Calculated properties

NbTi3C2 in #44, neutral Nb vacancy, 24-atom cell
functional: revPBE
density of states within about 0.4 eV of the Fermi level: 0.657 states/eV per atom

FeCrTe2 in #164, (11-20) surface, 6.0 Å film
functional: DFT (PBEsol)
remark: doubtful
spin polarisation near the Fermi level: -31.22 %

WC-type tungsten mononitride
functional: DFT (PBE)
density of states within about 0.4 eV of the Fermi level: 0.529 states/eV per atom

SnCa9Ge2O3 in #164
functional: DFT (PBE)
energy of mixing from Ca3SnO and Ca3GeO in the Pm-3m structure: 2.757 meV/atom

ordered Ge0.25Si0.75O2 in #12, neutral Si vacancy (site 2 of 2), 36-atom cell, from the pure elements
functional: DFT (PBE)
remark: doubtful: it includes the strain energy of another functional's geometry
formation energy: 13.37 eV

BiNaTe2 in #166, (11-20) surface, 4.5 Å film
functional: DFT (PBE)
mean distance to the nearest neighbour: 2.939 Å
distance between the film's outermost nuclei: 2.389 Å
shortest distance between two atoms: 2.886 Å

Ti2PbBaO6 in #107, neutral Ba interstitial, 30-atom cell
functional: DFT-LDA
theoretical widest gap near the Fermi level: 1.215 eV
theoretical gap between filled and empty levels: 0.000 eV

Ru (ruthenium), neutral single vacancy, 36-atom cell, from the pure elements
functional: DFT (PBE)
formation energy: 2.76 eV

InBr3 in C2/m, sheet, 2 layers
functional: PBE+D3(BJ)
electron affinity: 4.51 eV

CuPt-ordered GaP0.5As0.5, (11-20) surface, 6.0 Å film
functional: DFT (PBE)
surface energy: 0.68 J/m2

AlMoB MAB phase, neutral Mo vacancy, 30-atom cell
functional: r2SCAN meta-GGA
largest shift of a host atom: 0.185 Å

ordered InAs0.5Sb0.5 in #166, neutral In vacancy, 28-atom cell, from the pure elements
functional: DFT (PBE)
formation energy: 0.50 eV